DFT results

[DFT-r2SCAN] RbLiZnTe2 [I-4m2, #119] (remark: doubtful): hole mass (harmonic mean over directions) = 0.525 m_e
[EV93] CdInPSe [R3m]: hole mass (harmonic mean over directions) = 0.226 m_e
[HSE06+D3(BJ)] W2Mo3S2Se8 [Cm, #8]: hole mass (harmonic mean over directions) = 0.774 m_e
[DFT-PBEsol] SrSn5Te6 [C2/m, #12]: hole mass (harmonic mean over directions) = 0.096 m_e, shear modulus (Hill average) = 25.31 GPa, Young's modulus (Hill average) = 63.75 GPa, Poisson's ratio (Hill average) = 0.259, longitudinal speed of sound in a polycrystal = 3.539 km/s